Simulation summary

InScY2 in P2_1/m, No. 11; r²SCAN; maximum local moment m_max 0.24 μB; saturation magnetization 0.00 T; magnitude of the spin polarisation P at the Fermi energy 0.00 %; energy gain of the FM state over the most stable alternative spin configuration -9 meV per magnetic atom
HgTeSe2 in C2/m; the study of doping limits (r2SCAN+rVV10, against HSE06's band edges); n-type pinning energy below the CBM 0.34 eV; p-type pinning energy relative to the VBM -0.24 eV
Gd2HgS4 in Fd-3m, (111) surface; r²SCAN; surface energy σ 0.6 J/m^2
scandium tantalate (ScTaO4) in P2_1/c, No. 14; HSE06; magnetization M 0.0 μB per atom
Ta3TiO6(3-1-21) surface in R-3, No. 148; r2SCAN+rVV10; surface energy σ 1.4 J/m^2
ScWO4 in Cmmm, (010) surface; r2SCAN+U; E_ads(H) on an anion -0.19 eV
Hf5CrSb2 in I4/mcm; r²SCAN; average volume per atom 21 A^3/atom
Gd2MoO6 in C2/c, (241) surface; r2SCAN+U+rVV10; surface energy σ 1.2 J/m^2